Calculated properties

When Li2HfWO6 [R3, rhombohedral] is calculated with r2SCAN meta-GGA, the static dielectric constant ε_0 is 35.6.